First-principles data

ordered Mg₀.₇₅Cd₀.₂₅Te (P4̄3m), I_Te center, atomically ordered alloy by DD-RSH-CAM (remark: a further charge may be stable; this method missed its lab check) => highest stable charge 1 e, lowest stable charge -1 e
beta-gallium oxide (C2/m), Pᵢ center, defects of charge +5 at 1 × 10²⁰ cm⁻³, no scattering by free electrons or holes by PBEsol (partly with r2SCAN force constants) + T-matrix and Boltzmann transport (remark: the same calculation in r2SCAN missed its lab check on dopants that give free carriers; the defect's scattering is probably a little low; rough, as a distortion around the defect is nearly unstable) => mean phonon-defect scattering rate (1.5 THz) 110 ns⁻¹, mean phonon-defect scattering rate (2 THz) 190 ns⁻¹, mean phonon-defect scattering rate (3 THz) 340 ns⁻¹, mean phonon-defect scattering rate (4 THz) 250 ns⁻¹, mean phonon-defect scattering rate (6 THz) 270 ns⁻¹
gaseous CoOBr2, name: dibromooxocobalt by binary-encounter-Bethe (BEB) theory on G0W0 levels//ωB97X-D3(BJ) (remark: not checked against measurements) => electron-impact ionization rate coefficient (Maxwellian electrons, kT = 2 eV) 2.8e-16 m³/s, electron-impact ionization rate coefficient (Maxwellian electrons, kT = 3 eV) 2.5e-15 m³/s, electron-impact ionization rate coefficient (Maxwellian electrons, kT = 5 eV) 1.7e-14 m³/s, electron-impact ionization rate coefficient (Maxwellian electrons, kT = 10 eV) 8.7e-14 m³/s
breaking of the In-N bond in a cluster model of InN, InCl₂(H₂O)-NHIn(OH)₂(H₂O), by HF with H₃O⁺ participation in the aqueous phase, 3 additional explicit water molecules, 1 M preassociated etchant, incoming ligand binds to the metal first by ωB97M-V/SMD//B3LYP-D4 (remark: this method missed its lab check; the metal has fewer neighbors than in many solids, so may react far more easily than its film; the metal may hold too few waters; ωB97M-V's barriers on metals are below measured ones; forms with a further bridge, which can be much lower, were left out) => Gibbs energy barrier at 25 °C (largest rise from the reactants or any minimum reached first) 63.6 kJ/mol, log10 of the Eyring rate per bond in s⁻¹ (25 °C, 1 mol/L of preassociated etchant) 1.7
amorphous InGaZnO₄ quenched at 3 K/ps, O atom (bonded to 1 In, 1 Ga and 1 Zn; 2.24 Å from the defect) at an O vacancy (charge +2; the missing O was bonded to 1 In, 1 Ga and 1 Zn; nearest metals In at 2.1 Å, Ga at 2.4 Å, Zn at 2.7 Å, Ga at 3.6 Å and Ga at 3.7 Å) by LAK on r2SCAN geometries (remark: such values missed their lab check; a learned potential made the glass; includes a lasting rearrangement of the glass) => quadrupole coupling C_Q of ¹⁷O 4.97 MHz
SiH₃N(CH₃)₂* on Si-terminated TaSi₂(101̄2) precovered with 11.8 Si*/nm², A = 1.53 nm² by rev-vdW-DF2 => net Bader charge on the adsorbate -0.01 e, work function change on adsorption -1.26 eV, highest harmonic wavenumber of the adsorbate 3021 cm-1
wurtzite Zn0.67Mg0.33O with Ga on 8.33% of the cation sites and compensating vacancies on 4.17% of the cation sites, stress-free, one quasi-random Zn26Mg16Ga4O48 cell, single domain by DFT-r2SCAN (remark: not checked against measurements) => piezoelectric constant e33 1.69 C/m², piezoelectric constant e31 -0.59 C/m², piezoelectric constant e15 -0.42 C/m², piezoelectric constant e31,f of a clamped film -1.67 C/m²
gas-phase ligand exchange NiH(tmeda)Cl + BH3 → NiH2(tmeda) + BH2Cl, tmeda: tetramethylethylenediamine by ωB97X-D3(BJ) => Ni-H distance (new bond in the first product) 1.46 Å, Ni-H Mayer bond order (new bond in the first product) 0.97, Hirshfeld charge on the Ni in the first product -0.15 e
Ni(111) with an adatom, reaction Ni(tfac)2* → Ni(tfac)2(g) (tfac = trifluoroacetylacetonate) at the added Ni atom (originally bonded to 3 Ni), 1.30 nm² cell by rev-vdW-DF2//r2SCAN+rVV10 (remark: not checked against measurements; another spin state is close in energy; crowded by its periodic images) => desorption energy of the etch product 2.20 eV
the gas-phase dissociative electron attachment e⁻ + WClBr4 → WBr4 + Cl⁻ by CCSD(T)//ωB97X-D3(BJ) (remark: not checked against measurements; some of this molecule's thresholds have a large triples correction) => thermochemical threshold energy at 0 K -0.89 eV
freestanding ZrO₂ membrane with (111) faces and 5 cation layers, derived from the cubic Fm-3m polymorph, F substituted for O at 2 F per O, 2 O replaced per 45 Å² on each face by r2SCAN+rVV10 (remark: not checked against measurements; the film left that phase as it relaxed, and what it became depends on the search; the k-mesh can miss a band edge) => ionisation energy (mean of both faces) 9.27 eV, electron affinity (mean of both faces) 4.46 eV, calculated band gap (counting any surface states) 4.81 eV
amorphous Ga-Zn-O with Ga:Zn = 1:1, O atom (bonded to 2 Ga and 1 Zn; 3.78 Å from the defect) at interstitial H (charge +1; as a hydroxyl; nearest metals Ga at 2.4 Å, Zn at 2.5 Å, Ga at 2.6 Å, Zn at 3.1 Å and Zn at 3.1 Å) by DFT-r2SCAN (remark: such values missed their lab check; a learned potential made the glass; includes a lasting rearrangement of the glass) => quadrupole coupling C_Q of ¹⁷O 4.09 MHz, field-gradient asymmetry η 0.40
clean Co(0001), surface Co atom (bonded to 9 Co, and to Hf of the adsorbate; 0.1 Å below the adsorbate-free surface's top heavy atom; one of 2 alike) beside intact adsorbed HfF4, coverage = 1.19/nm2 by r2SCAN ΔSCF on r2SCAN+rVV10 geometries (remark: its lab check passed, but had no case like this; about the mean of a spin-split line) => core-level Co 2p3/2 binding-energy shift (relative to the substrate's own line) -0.13 eV, initial-state part of the Co 2p3/2 shift (relative to the substrate's own line) -0.17 eV, final-state (screening) part of the Co 2p3/2 shift (relative to the substrate's own line) 0.04 eV
rutile titanium dioxide, Pd_Ti center, q = +2, S = 1, approx. Cs point group by r2SCAN on HSE06 geometries (remark: a lower, rearranged state exists) => net spin on all the O atoms 1.92 electrons, net spin on all the Pd atoms 0.22 electrons, net spin on all the Ti atoms -0.14 electrons
amorphous In-Ga-O with In:Ga = 1:5, Ga atom (bonded to 5 O; 1.87 Å from the defect) at an O vacancy (charge +2; the missing O was bonded to 3 Ga; nearest metals Ga at 1.9 Å, Ga at 1.9 Å, Ga at 2.0 Å, Ga at 3.5 Å and Ga at 3.6 Å) by LAK on r2SCAN geometries (remark: such values missed their lab check; a learned potential made the glass) => quadrupole coupling C_Q of ⁷¹Ga -24.7 MHz
β-silicon nitride, Hf_Si–Hf_Si, ground-state configuration in each charge state by DFT-HSE06 (remark: not checked against measurements) => relaxation volume (charge -2, Fermi level at the valence band top) 24.0 Å³, relaxation volume (charge -2, Fermi level at the conduction band bottom) 19.6 Å³, slope of the formation energy with tensile biaxial strain in the (001) plane (charge -2, Fermi level at the valence band top) -460 meV/%, slope of the formation energy with tensile strain under uniaxial stress along [100] (charge -2, Fermi level at the valence band top, minimum over orientations) -192 meV/%, slope of the formation energy with tensile strain under uniaxial stress along [100] (charge -2, Fermi level at the valence band top, maximum over orientations) -39 meV/%
amorphous In-Ga-O with In:Ga = 1:1, In atom (bonded to 6 O; to 5 O without the defect; 3.59 Å from the defect) at an O vacancy (charge +2; the missing O was bonded to 1 In and 2 Ga; nearest metals Ga at 1.9 Å, Ga at 2.1 Å, In at 2.4 Å, In at 3.4 Å and In at 3.6 Å) by DFT-r2SCAN (remark: such values missed their lab check, which had only other elements; a learned potential made the glass) => quadrupole coupling C_Q of ¹¹⁵In -264 MHz, field-gradient asymmetry η 0.23
amorphous SiO₂ with a surface OH density of 4.1 nm⁻², reaction O-H* + Si2Cl6 → O-SiCl3* + SiHCl3 (first ligand exchange; SiCl3 = trichlorosilyl), simulation cell of area 1.45 nm² by HSE06-D3(BJ)//r2SCAN+rVV10 (remark: one patch of a glass that a learned potential made) => lowest unoccupied level of the slab (after the step, with any gaseous product gone, relative to vacuum) -1.94 eV
bare Mo(110), N atom (bonded to 2 C and Mo) of intact adsorbed Mo(NMe2)4, coverage 0.89 per nm² by RPBE ΔSCF on r2SCAN+rVV10 geometries (remark: its lab check passed, but had no case like this; partly dissociated, with a bond stretched by over 18%) => core-level N 1s binding energy (from the Fermi level, calibrated to one measured line) 397.95 eV
amorphous phase of In-Ga-Zn-O with 2:3:1 cation stoichiometry, metal with a share of the trapped electrons at interstitial H (charge -1; with two electrons trapped on metals) by LAK ΔSCF on r2SCAN geometries (remark: not checked against measurements; a learned potential made the glass; some sites may ionize in a larger cell; some sites aren't minima in HSE06; most sites include a lasting rearrangement of the glass; most sites are probably less stable than at charge +1) => scatter (1σ) of the core-level Ga 2p binding-energy shift (over 20 sites where that is Ga) 0.28 eV
Al₂O₃(11̄02) (α phase, clean surface), ordered monolayer of the carboxylic acid C19H38O2 (R-COOH → RCOO* + H*, R = octadecyl, H* on a surface anion), Γ = 2.74 molecules nm⁻², 2/cell by rev-vdW-DF2 (remark: this kind of calculation missed its lab check; such tilts were far too large) => mean tilt of the tails from the surface normal 61.5 degrees
fluorinated rutile SnO2(110), with 9.3 F per nm², reaction Sn* + 4 F* + 3 Hdmae(g) → Sn vacancy + SnF(dmae)3(g) + 3 HF(g) (dmae = 2-dimethylaminoethoxide) at a top Sn atom (originally bonded to 5 O and 1 F), 1.29 nm² cell by HSE06-D3(BJ)//r2SCAN+rVV10 (remark: r2SCAN+rVV10 missed its lab check on which materials etch; sensitive to the slab's thickness) => overall reaction energy per atom removed 5.08 eV
Ge-substituted AlN (P63mc, Al-site dopant fraction 1.39%, dopant density 6.7×10²⁰ cm⁻³), periodically doped with neutral impurities, r2SCAN cell parameters from before doping, excluding SOC by DFT-r2SCAN (remark: not checked against measurements; the conduction band edge is ill-defined) => shift on doping of the lowest level into which the conduction band edge splits (minority spin) -0.434 eV, spectral weight of the lowest level into which the conduction band edge splits (minority spin) 42 %, shift on doping of the second-lowest level into which the conduction band edge splits (minority spin) 0.202 eV, spectral weight of the second-lowest level into which the conduction band edge splits (minority spin) 56 %
HfS2 (P-3m1) with Nb on 2.08% of the Hf sites (3.1×10²⁰ cm⁻³), bulk layered crystal, periodic array of neutral dopants, at the undoped r2SCAN+rVV10 lattice, site symmetry 2/m, no spin-orbit coupling by r2SCAN on r2SCAN+rVV10 geometries (remark: not checked against measurements; another form is close in energy, and other methods may prefer it) => calculated mean energy of the lowest majority-spin impurity band in the gap (above the valence band edge) 0.78 eV, calculated bottom of the lowest majority-spin impurity band in the gap (above the valence band edge) 0.69 eV, calculated top of the lowest majority-spin impurity band in the gap (above the valence band edge) 0.83 eV, filling of the lowest majority-spin impurity band in the gap 100 %, share on Nb of the lowest majority-spin impurity band in the gap 60 %, share on Nb's neighbors of the lowest majority-spin impurity band in the gap 17 %
Ru2Al3 (I4/mmm), free-standing 1.26 nm thick (101) film, 21 atomic layers, both faces Al-terminated and cut 0.58 Å above the next Al layer, 300 K, current along [010] by RPBE on rescaled r2SCAN geometries (remark: not checked against measurements) => ballistic conductance per width (Fermi level shifted by -0.2 eV) 8.86 G₀/nm, ballistic conductance per width (Fermi level shifted by -0.1 eV) 9.18 G₀/nm, ballistic conductance per width (Fermi level shifted by +0.1 eV) 7.65 G₀/nm, ballistic conductance per width (Fermi level shifted by +0.2 eV) 6.54 G₀/nm
amorphous Ga-Zn oxide (Ga:Zn = 5:1), Ga atom (bonded to 5 O; 3.48 Å from the defect) at an O vacancy with one H 2.1 Å away (charge -1; as H on metal; the missing O was bonded to 3 Ga; the metals nearest to the vacant site are Ga at 1.5 Å, Ga at 1.7 Å, Ga at 2.5 Å, Ga at 3.5 Å and Zn at 3.5 Å) by LAK on r2SCAN geometries (remark: such values missed their lab check; a learned potential made the glass; metals trap two of the electrons) => quadrupole coupling C_Q of ⁷¹Ga 15.5 MHz
amorphous In-Ga-O with In:Ga = 1:2, Ga atom (bonded to 5 O at 1.91 to 2.00 Å), pristine, quenched model 3 by DFT-r2SCAN (remark: such values missed their lab check; a learned potential made the glass) => quadrupole coupling C_Q of ⁷¹Ga -13.0 MHz, field-gradient asymmetry η 0.33
TS2 for Si–Ge bond cleavage in Si(GeH₃)(OH)F-GeH₃ (SiGe cluster model) by aqueous HF₂⁻, 3 further explicit waters, etchant at 1 mol/L, associative path; at this point: Si-Ge breaks by ωB97M-V/SMD//B3LYP-D4 (remark: the vibrations don't confirm a saddle) => Si-Ge Wiberg bond order (bond to the leaving group) 0.15, intrinsic atomic orbital charge on the central Si 1.60 e, intrinsic atomic orbital charge on the leaving Ge -0.36 e
bare Ag(111), ordered monolayer of the phosphonic acid C12H24F3O3P (R-PO(OH)2 → RPO3H* + ½ H2, R = 12,12,12-trifluorododecyl), 3.97 molecules per nm², 2 per cell by rev-vdW-DF2 (remark: this kind of calculation missed its lab check; such changes were mostly too negative) => change in work function on coating 0.63 eV
the first transition state in the aqueous cleavage of the Si-O bond of Si(OH)3-OB(OH)3⁻ (a cluster model of borosilicate glass) by HF with H3PO4, 3 further explicit waters, etchant at 1 mol/L, its parts already together, associative path; at this point: Si-F forms by B3LYP-D4/C-PCM => Si-O distance (bond to the leaving group) 1.614 Å, magnitude of the imaginary frequency 176 cm-1, Si-F distance (forming bond) 2.164 Å, angle between the forming bond and the bond to the leaving group 86 degrees
•Si≡O3 defect near the interface of SiO₂ on Si-strained Si₀.₇₅Ge₀.₂₅(001), 3.6 Å into the amorphous SiO2 from interface 2, total charge 0, reaction: Si-H + H2S → Si-SH + H2 by r2SCAN + harmonic transition-state theory (remark: one path at one site in one model; only H's modes are counted; no tunnelling; not checked against measurements) => kinetic isotope effect on the forward rate, hydrogen over deuterium (at 125 °C) 3.0, kinetic isotope effect on the forward rate, hydrogen over deuterium (at 400 °C) 2.1
Y,H-codoped polar orthorhombic ZrO₂ (Pca2₁) with Y on 3.12% of cation sites and H on 1.56% of anion sites, relaxed lattice parameters and positions (zero stress), one Zr₃₁YO₆₃H SQS, no configurational averaging by r2SCAN+rVV10 => mean Born effective charge of Y 3.93 e, mean Born effective charge of Zr 5.36 e, mean Born effective charge of O -2.68 e, mean Born effective charge of H -0.96 e